{"compound": "CrTlO3", "space_group": "Pnma, orthorhombic", "method": "r2SCAN+U", "C44 [GPa]": 84.6, "C55 [GPa]": 98.0, "C66 [GPa]": 83.5}
{"compound": "Li2SiF6", "space_group": "P42/mnm", "method": "r2SCAN meta-GGA", "electron DOS mass mde [mₑ]": 0.67, "effective density of states in the conduction band at room temperature [cm^-3]": 1.4e+19, "energy separation between the two lowest conduction bands [eV]": 1.63, "effective hole mass [mₑ]": 4.3, "valence-band density-of-states effective mass [mₑ]": 4.0, "effective DOS Nv (T = 300 K) [cm^-3]": 2e+20}
{"compound": "RuCoSrO5", "space_group": "C2/c, monoclinic", "method": "r2SCAN+U", "electron effective mass me* along the c direction [mₑ]": 0.64, "electron effective mass m* parallel to the reciprocal axis a* [mₑ]": 2.1, "me* along b [mₑ]": 4.6}
{"compound": "CsNpTe2", "space_group": "P63/mmc", "method": "r2SCAN+rVV10", "ΔEf [eV/atom]": -1.45}
{"compound": "C14 LuMg2", "space_group": "P63/mmc", "method": "r2SCAN meta-GGA", "plasma energy [eV]": 3.85, "root mean square (RMS) electron velocity on the Fermi surface [×10⁵ m/s]": 4.25, "bulk resistivity × electron mean free path [×10⁻¹⁶ Ω m²]": 14.9, "ħω_p,min [eV]": 3.82, "maximum plasma energy ħω_p [eV]": 3.92, "ρλ product along the best axis [×10⁻¹⁶ Ω m²]": 14.9}
{"compound": "ZnSrBaP2", "space_group": "Cmc21, orthorhombic", "method": "r2SCAN+rVV10", "G [GPa]": 28.6, "Young's modulus (Y) [GPa]": 71.8, "transverse contraction ratio": 0.26, "density [g cm⁻³]": 4.41, "bulk modulus of elasticity [GPa]": 47.3, "universal anisotropy index (5G_V/GR + KV/KR − 6)": 0.85}
{"compound": "Sc3O3(PO4)", "space_group": "R3m", "method": "r2SCAN meta-GGA", "C11 [GPa]": 144, "C12 [GPa]": 97.6, "C13 [GPa]": 121, "C33 [GPa]": 229, "C44 [GPa]": 61.2, "C14 [GPa]": -4.8}
{"compound": "FeCo5", "space_group": "Cmmm", "method": "r2SCAN meta-GGA", "optical dielectric constant (real part, 633 nm)": -0.68, "ε2 at 633 nm": 13}
{"compound": "VTi3N4", "space_group": "Cmmm, orthorhombic", "method": "r2SCAN meta-GGA", "electron occupation of the 3d subshell per titanium atom": 2.4, "band center ε_3d − EF of occupied Ti states [eV]": -4.27, "electron occupation of the 3d subshell per vanadium atom": 3.5, "band center ε_3d − EF of occupied V states [eV]": -2.86, "electron occupation of the 2p subshell per nitrogen atom": 4.2, "band center ε_2p − EF of occupied N states [eV]": -5.50}
{"compound": "SnZnCs2", "space_group": "Cmcm, orthorhombic", "method": "r2SCAN meta-GGA", "magnitude of the Zn quadrupole coupling constant [MHz]": 38.3, "highest zero-field quadrupole resonance frequency of the Zn nuclei [MHz]": 11.2, "electric field gradient (EFG) Vzz at tin nuclei [×10²¹ V/m²]": 1.76, "EFG asymmetry (Sn)": 0.43}
{"compound": "Au7Y3Ge4", "space_group": "C2/m, monoclinic", "method": "r2SCAN meta-GGA", "electron occupation of the 4d subshell per yttrium atom": 2.1, "band center ε_4d − EF of occupied Y states [eV]": -2.94, "electron occupation of the 5d subshell per gold atom": 9.6, "band center ε_5d − EF of occupied Au states [eV]": -5.12, "electron occupation of the 4s subshell per germanium atom": 1.5, "band center ε_4s − EF of occupied Ge states [eV]": -9.07}
{"compound": "In2Ir3Ti2", "space_group": "R-3m, rhombohedral", "method": "r2SCAN meta-GGA", "avg. Bader vol. (Ti) [Å3]": 9.3, "avg. Bader vol. (Ir) [Å3]": 21.8, "avg. Bader vol. (In) [Å3]": 18.5}
{"compound": "V6HfGe6", "space_group": "P6/mmm, hexagonal", "method": "r2SCAN meta-GGA", "electron occupation of the 4p subshell per germanium atom": 2.9, "band center ε_4p − EF of occupied Ge states [eV]": -3.51}
{"compound": "Sn2GaAu7Sb2", "space_group": "I4/mmm, tetragonal", "method": "r2SCAN meta-GGA", "electron occupation of the 5p subshell per antimony atom": 3.3, "band center ε_5p − EF of occupied Sb states [eV]": -3.26}
{"compound": "VCs2Br4Cl2", "space_group": "Fmmm, orthorhombic", "method": "r2SCAN+U+rVV10", "V/N [Å^3/atom]": 31.7}
{"compound": "AgCdRhCl6", "space_group": "P-31c", "method": "r2SCAN meta-GGA", "dNN(Rh–Cl) [Å]": 2.36, "dNN(Cd–Cl) [Å]": 2.63, "dNN(Ag–Cl) [Å]": 2.75}